Simulation summary

gas-phase reaction Cr(CO)5(NH3) → Cr(CO)4(NH3) + CO
functional: PBE0-D3(BJ)
Cr-C distance to the leaving ligand in the reactant: 1.885 Å
total Wiberg-Mayer bond order to the leaving ligand: 0.81
relaxed force constant of the bond that breaks: 235 N/m
Bader charge on the leaving ligand in the reactant: -0.25 e
electronic dissociation energy to unrelaxed fragments: 191 kJ/mol

gas-phase reaction Cr(CO)5(py) → Cr(CO)4(py) + CO, py: pyridine
functional: PBE0-D3(BJ)
Cr-C distance to the leaving ligand in the reactant: 1.884 Å
total Wiberg-Mayer bond order to the leaving ligand: 0.80
relaxed force constant of the bond that breaks: 235 N/m
Bader charge on the leaving ligand in the reactant: -0.25 e
electronic dissociation energy to unrelaxed fragments: 189 kJ/mol